[r²SCAN+rVV10] InClF2 (C222_1): magnetic moment = 0.0 Bohr magnetons per atom
[DFT-r2SCAN] AgCu3Al4O8 (R-3m): magnetic moment = 0.0 Bohr magnetons per atom
[r²SCAN+rVV10] Li2AgI3 (C2/m): magnetic moment = 0.0 Bohr magnetons per atom
[revTPSS] ThGa (I41/amd): magnetic moment = 0.0 Bohr magnetons per atom
[DFT-r2SCAN] AgPS (Pnma): magnetic moment = 0.0 Bohr magnetons per atom
[DFT-r2SCAN] BaRu2Si2 (Fddd): magnetic moment = 0.0 Bohr magnetons per atom
[DFT-r2SCAN] Sc2HfTiIr4 (Pmm2): magnetic moment = 0.0 Bohr magnetons per atom
[DFT-r2SCAN] HfZrTi6N8 (Fm-3m): magnetic moment = 0.0 Bohr magnetons per atom
[DFT-r2SCAN] Tl2ZrO3 (Cmcm): magnetic moment = 0.0 Bohr magnetons per atom
[DFT-r2SCAN] Lu2Th(CN2)5 (Pmmm): magnetic moment = 0.0 Bohr magnetons per atom
[DFT-HSE06] Sc5ZrGe3Se3 (Cm): magnetic moment = 0.0 Bohr magnetons per atom
[DFT-r2SCAN] Cs4Co2W2N7 (P-1) (remark: the magnetic order is undecided): magnetic moment = 0.0 Bohr magnetons per atom